DFT results

Q: What does RPBE give for AlB2-type ZrB2 (space group P6/mmm)?
A: The resistivity times mean free path, ρλ (along c) is 23.98 10⁻¹⁶ Ω m².

Q: What does GGA-PBEsol give for TiHf2C3 (space group P-3m1) (on the lattice of Ta2TiC3)?
A: The resistivity times mean free path, ρλ (along c) is 23.72 10⁻¹⁶ Ω m².